Al solute atom at the [001] symmetric tilt Σ5 (210) grain boundary in face-centred cubic Rh (substituted for the most compressed Rh atom, one solute atom per 0.81 nm² of grain boundary) was studied in r²SCAN (remark: this method missed its lab check), where its solute segregation energy, referenced to a substitutional site in bulk Rh (negative values favour segregation) equals -0.08 eV.